Simulation summary

Crystal & System & Theory & Remark & Lower limit of log10 of the uptake rate on oxidized W over that on SiO2 at 250 °C & Upper limit of lg(R_W,ox/R_SiO2) at T = 250 °C \\
\hline
natively oxidised tungsten (modelled by amorphous WO3 with 4.1 OH per square nanometre) against amorphous SiO2 with 4.1 OH per square nanometre & initial uptake of tricarbonyl(trimethylenemethane)ruthenium after the inhibitor (dimethylamino)trimethylsilane (100 Pa; a layer with a one-molecule gap in each cell wherever it stays), P_prec = 10 Pa & transition-state theory on HSE06-D3(BJ)//r2SCAN+rVV10 (no better than guessing on published processes) & r2SCAN+rVV10 missed its lab check on sticking probabilities; first steps on ideal surfaces, not a film's selectivity; one patch of a glass that a learned potential made; the limits are for a further step that takes 1 s or no time; the reference surface relaxed to a lower form; the slab has a lower form; this approach missed its lab check on selectivity; uptake on SiO2 is rough; uptake on oxidised W is rough & 3.1 & 4.6 \\